Computed values

K2H2SeS [P1]; HSE06 hybrid DFT (remark: doubtful: it includes the strain energy of another functional's geometry); mixing energy relative to KHSe and KHS in the Cc structure 0.374 meV atom⁻¹